HSE06 predicts that the LaNiRuGe2(100) surface (No. 119) (8.1 Å film) (remark: doubtful: the cells may differ in a second way, such as a distortion that only some of them made, so their differences needn't come from the stated change) has a workfunction of 4.04 eV.
BLYP predicts that a neutral Ni interstitial in Ni2Cu4Al9 (P-3m1) (45-atom cell) has a D(E) averaged from about 0.4 eV below to about 0.4 eV above EF of 0.232 states/eV per atom.
Experiment gives bulk Ta2N (phase not stated) a band gap of 0 eV (metallic, no gap). vdW-DF-cx gives the (10-11) surface of Ta2N (P-31m) (13.4 Å film) a theoretical band gap of 0.00 eV.
r²SCAN predicts that Zn12SiGe5O24 (No. 1) has an εs of 7.7.
N12-SX gives the Sr3CoC3N3(0001) surface (No. 176) (8.0 Å film) an E_vac − E_VBM of 2.09 eV.
LDA gives the (010) surface of NaSnF2Br (P21/m) (8.1 Å film) (remark: doubtful: it includes the strain energy of another functional's geometry) a surface formation energy of 0.30 J m-2.
EAM (force field) gives ordered Ta2W0.5Mo2.5 (No. 123) a lowest zone-center optical phonon frequency (negative if imaginary) of 54.58 cm^-1.
r²SCAN predicts that the BaSrRu2O6(100) surface (No. 121) (8.3 Å film) has a mean nearest-neighbour (NN) spacing of 2.063 Å, a film thickness (nucleus to nucleus) of 7.763 Å and a minimum interatomic distance of 1.833 Å.
HSE06 gives AgCu9 (No. 83) (remark: doubtful: it includes the strain energy of another functional's geometry) a ΔEf of 0.04 eV/atom.
BEEF-vdW gives Y4RuCu3 (P4/mmm) a D(E) averaged from about 0.2 eV below to about 0.2 eV above EF of 0.689 states/eV per atom.
r²SCAN gives V_Ga (q = 0) (site 3 of 5) in Ga5AlAs2Sb4 (No. 25) (24-atom cell) an average outward breathing displacement of the defect's nearest neighbours of -0.386 Å and a largest host-atom relaxation distance of 0.996 Å.
PBEsol gives Si_Ge in SrMgIrGe2 (No. 119) (1 in 10) a ΔE_sub of -0.10 eV.
PBEsol gives Ge_P in AgIn3P2Te2 (No. 115) (1 in 8) a theoretical energy gap between occupied and unoccupied states of 0.000 eV.
HSE06 predicts that V_Na (q = 0) (site 2 of 2) in Na2PbMnBr6 (No. 146) (30-atom cell) has a theoretical largest energy gap near the Fermi level of 3.482 eV, a theoretical energy gap between occupied and unoccupied states of 0.000 eV, a net spin magnetic moment per cell of 14 μB and a maximum spin magnetic moment on a single atom of 4.562 μB.
BEEF-vdW predicts that Zr2Rh2In (P4/mbm) has a D(E) averaged from about 0.4 eV below to about 0.4 eV above EF of 0.688 states/eV per atom.
HSE06 predicts that V_Nb (q = 0) in Be12Nb (No. 139) (52-atom cell, Nb-rich) (remark: doubtful: it includes the strain energy of another functional's geometry) has a formation energy of 4.20 eV.
HSE06 gives Hg_Cu in chalcopyrite CuBS2 (1 in 8) (remark: doubtful: it includes the strain energy of another functional's geometry) a ΔE_sub of 3.53 eV.
r2SCAN+D3(BJ) predicts that Y_La in LaH2I (No. 164) (5.56% Y) has a theoretical largest energy gap near the Fermi level of 2.470 eV and a theoretical energy gap between occupied and unoccupied states of 2.470 eV.
DD-r2SCANH gives V_Zr (q = 0) (site 2 of 2) in MgZrTiO5 (No. 8) (48-atom cell) (remark: doubtful) a theoretical largest energy gap near the Fermi level of 3.526 eV.
r²SCAN predicts that Ag substituting for Zn in Ba2Zn (I4/mmm) (1 in 9) has a D(E) averaged from about 0.4 eV below to about 0.4 eV above EF of 0.931 states/eV per atom.
vdW-DF3-opt1 gives Zr substituting for Y in YNi5B2 (Immm) (1 in 4) a ΔE_sub of -0.03 eV.
PBEsol gives the ReGa3(100) surface (No. 136) (12.9 Å film) a D(E) averaged from about 0.2 eV below to about 0.2 eV above EF of 0.512 states/eV per atom.
OFR2 predicts that TlInCuCl2Br2 (No. 63) has a D(E) averaged from about 0.4 eV below to about 0.4 eV above EF of 0.427 states/eV per atom.
TM predicts that a (100) surface slab of Nb2Au (about 8 Å thick, with Ta for the outermost Nb) has a workfunction of 3.91 eV.